Simulation summary

Crystal	Space group	Functional	Result
MoNi3	Pm-3m	HSE06	N(E) within ~0.4 eV of E_F 0.568 states/eV per atom; spin polarisation of the electronic states near the Fermi level 68.83 %; maximum spin magnetic moment on a single atom 1.240 μB
Cr₃N	#182	r²SCAN	N(E) within ~0.4 eV of E_F 0.956 states/eV per atom
RhIn₂	#123	vdW-DF3-opt2	N(E) within ~0.4 eV of E_F 0.506 states/eV per atom
LaSc₃P₄	#65	BEEF-vdW	N(E) within ~0.4 eV of E_F 0.141 states/eV per atom
Y₃ZnN	#221	rSCAN	N(E) within ~0.4 eV of E_F 0.729 states/eV per atom
Mo₂CoCu	#25	r²SCAN	N(E) within ~0.4 eV of E_F 0.740 states/eV per atom
TiNbNi₂Cu₂	#164	rev-vdW-DF2	N(E) within ~0.4 eV of E_F 0.903 states/eV per atom
rutile RuO₂	-	PBEsol	N(E) within ~0.4 eV of E_F 0.685 states/eV per atom